OSG network (SiCOH) of composition Si27C18O45H54 with 1.5 silicon atoms per CH3 group, reaction Si-CH3 + H2 → Si-H + CH4 of one molecule with one Si-CH3 bond, one typical bond, r = 1.83 Å, θ(Si–C–X) = 109°/111°/112°, nearest neighbors of attacked Si: 3 O and 1 C, of leaving C: 3 H and 1 Si
functional: rev-vdW-DF2 on r2SCAN+rVV10 geometries
remark: not checked against measurements; the glass is a bond-switching model
pre-reactive complex energy relative to the separated reactants (free molecule and empty glass): -0.04 eV

hydrogenated amorphous silicon carbonitride (SiCN:H) with 39% H (modelled as Si36N22C28H54), reaction Si-N + HF → Si-F + H-N of one molecule with one Si-N bond, at one 1.72 Å bond picked as typical, with the attacked Si bonded to 3 N and 1 C, and the leaving N to 1 H and 2 Si at angles of 118° and 128° to the bond
functional: r2SCAN on r2SCAN+rVV10 geometries
remark: not checked against measurements; the glass is a bond-switching model
pre-reactive complex energy relative to the separated reactants (free molecule and empty glass): -0.27 eV